Within r²SCAN+rVV10, the rhombohedral InSbTe3 (11-20) surface (R3m) is found to have a surface energy of 0.4 J/m².
Within r²SCAN+rVV10, the (0001) surface of Y2In2Se5 (P3m1) is found to have a surface energy of 0.1 J/m².
Within r²SCAN+rVV10, the monoclinic PbNd2Si2Se8 (11-1) surface (Cc) is found to have a surface energy of 0.4 J/m².
Within DFT-r2SCAN, the tetragonal Sr2GaTaO6 (121) surface (I4/m) (remark: may be polar) is found to have a surface energy of 1.9 J/m².
Within DFT-r2SCAN, the tetragonal Hf2ZrGe2 (100) surface (P4/mbm) is found to have a surface energy of 2.0 J/m².
the tetragonal ordered Cu3Ta0.5Nb0.5Te4 (100) surface (P-4m2) was studied in DFT-r2SCAN, where its surface energy equals 0.5 J/m².
the monoclinic La3CoZn (11-1) surface (C2/m) (nonmagnetic calculation) was studied in DFT-r2SCAN, where its surface energy equals 0.8 J/m².
Within DFT-r2SCAN, the monoclinic Zr6Co2N (10-1) surface (C2/m) is found to have a surface energy of 1.8 J/m².
The (10-11) surface of YPtIn (P-62m) was studied in DFT-r2SCAN, where its surface energy equals 1.3 J/m².
Within DFT-r2SCAN, the hexagonal BaIn2O4 (10-12) surface (P63) (remark: perhaps lowered by a distortion) is found to have a surface energy of 0.9 J/m².
Within DFT-r2SCAN, the (100) surface of Mg3MnRh4 (Im-3m) is found to have a surface energy of 2.0 J/m².
Within r²SCAN+rVV10, the trigonal LiGeSbTe3 (11-20) surface (P3m1) is found to have a surface energy of 0.5 J/m².
the trigonal CaZnSeS (20-21) surface (P3m1) was studied in DFT-r2SCAN (remark: may be polar), where its surface energy equals 0.5 J/m².
the Heusler Co2FeGe (110) surface was studied in DFT-r2SCAN, where its surface energy equals 2.0 J/m².
Within r²SCAN+rVV10, the orthorhombic Ni5ZnAl2 (201) surface (Pbam) (nonmagnetic calculation) is found to have a surface energy of 2.3 J/m².
The (10-17) surface of KScTe2 (R-3m) was studied in DFT-r2SCAN, where its surface energy equals 0.3 J/m².
Within r²SCAN+rVV10, the tetragonal HfPt8 (301) surface (I4/mmm) is found to have a surface energy of 2.2 J/m².
the tetragonal Co2Al3 (110) surface (I4/mmm) was studied in DFT-r2SCAN, where its surface energy equals 1.8 J/m².
Within DFT-r2SCAN, the (110) surface of LuGa3 (Pm-3m) is found to have a surface energy of 1.1 J/m².
Within DFT-r2SCAN, the rhombohedral Sr2Zn7 (01-12) surface (R-3m) is found to have a surface energy of 0.8 J/m².
the cubic TiFeSb (210) surface (F-43m) was studied in r²SCAN+rVV10, where its surface energy equals 1.9 J/m².
Within r²SCAN+rVV10, the rhombohedral InSbF6 (10-11) surface (R-3) is found to have a surface energy of 0.1 J/m².
Within DFT-r2SCAN, the (011) surface of HfNb2Mo (Immm) is found to have a surface energy of 2.4 J/m².
The (104) surface of Ti2GaGe3 (Amm2) was studied in DFT-r2SCAN, where its surface energy equals 1.4 J/m².
Within r²SCAN+rVV10, the monoclinic As4S4 (101) surface (C2/c) is found to have a surface energy of 0.2 J/m².
Within DFT-r2SCAN, the orthorhombic BaZn2O3 (010) surface (Cmc21) is found to have a surface energy of 0.7 J/m².
the hcp Ti (11-20) surface was studied in DFT-r2SCAN, where its surface energy equals 2.0 J/m². In the lab, Ti (P63/mmc) shows a mean surface energy of 1.7 J/m².
Within r²SCAN+rVV10, the monoclinic AgFeCl5 (01-1) surface (C2/c) is found to have a surface energy of 0.2 J/m².
Within r²SCAN+rVV10, the tetragonal AgAlSnSe4 (110) surface (I-4) is found to have a surface energy of 0.7 J/m².
Within DFT-PBEsol, the tetragonal Mg2VRh5B2 (311) surface (P4/mbm) is found to have a surface energy of 2.3 J/m².
the cubic CuMn2S4 (311) surface (Fd-3m) was studied in DFT-r2SCAN, where its surface energy equals 0.6 J/m².
The (110) surface of wolframite-type MnMoO4 (P2/c) was studied in r²SCAN+U, where its surface energy equals 0.7 J/m².